Computed values

PBE+D3(BJ) run on ZrTiSe₄ [P2/m], substitutional La impurity at the Zr site, doped at 1 in 4, biaxially strained by +2.4% in the (100) plane finished: a = 5.856 Å, b-axis length = 3.700 Å, cell length c = 6.415 Å, average distance from the dopant site to its 6 nearest neighbors = 2.893 Å, volume change per atom = -0.092 %
PBE run on wurtzite AlN [P63mc], (11-20) surface, 9.4 Å film finished: conduction band minimum below the vacuum level = 2.87 eV; vs observed: AlN (P63mc): electron affinity 1.9 eV
PET-MAD-S 1.6 (machine-learned potential) run on SnGe₂Te₃ [Cm] finished: atomic volume = 29.9 Å³ per atom
r2SCAN run on tetragonal barium peroxide(001) surface, film thickness 3.4 Å finished: conduction band minimum below the vacuum level = 1.28 eV
LDA run on In2AlN2P [Cm] finished: E_f = -0.41 eV/atom
r2SCAN run on MnNi₃O₄ [P2/m] finished: DOS near EF (about ±0.4 eV) = 0.022 states/eV per atom, maximum spin magnetic moment on a single atom = 4.051 μB
PBE run on CoAl [P213], neutral Al-on-Co antisite, 32-atom cell finished: spin polarization P close to the Fermi level = -6.51 %, maximum spin magnetic moment on a single atom = 0.319 μB
LDA run on Hf₂Te₃S₃ [Pm] finished: DOS near EF (about ±0.2 eV) = 0.167 states/eV per atom
HSE06@PBE run on CsNC [Amm2], neutral C interstitial, 36-atom cell finished: calculated largest gap near EF = 3.596 eV, calculated energy gap between occupied and unoccupied states = 3.596 eV
r2SCAN run on In₂GaAl₂P₅ [Cm], neutral In-on-Al antisite (site 1 of 2), supercell of 30 atoms finished: average outward displacement of the defect's nearest neighbors = 0.142 Å, maximum host-atom displacement = 0.157 Å
r²SCANh run on B₂AlN₃ [P3m1], substitutional Si impurity at the B site (site 2 of 4), doped with 25% silicon finished: calculated largest gap near EF = 2.592 eV, calculated energy gap between occupied and unoccupied states = 0.388 eV, total spin magnetic moment of the cell = 1 μB, maximum spin magnetic moment on a single atom = 0.141 μB
r2SCAN run on C15 TaV₂, neutral missing Ta atom, supercell of 24 atoms (remark: doubtful) finished: DOS near EF (about ±0.4 eV) = 1.125 states/eV per atom
PET-OMat-S (machine-learned potential) run on WGeSi(001) surface [Cmcm], film thickness 9.2 Å finished: γ_surf = 1.67 J m⁻²
SevenNet-l3i5 (machine-learned potential) run on GaAlO₃ [R3c], substitutional Pb impurity at the Al site, 1 in every 8 substituted finished: substitution energy E_sub = 7.64 eV
r2SCAN run on HfSiO₄ (hafnium silicate) [Cmmm], (010) surface, film thickness 16.4 Å finished: calculated electronic band gap = 2.01 eV; vs observed: bulk HfSiO4 (amorphous): band gap 6.0 eV
r2SCAN run on WPt(110) surface [P4/mmm], film thickness 11.6 Å (remark: doubtful: it includes the strain energy of another functional's geometry) finished: γ_surf = 2.85 J m⁻²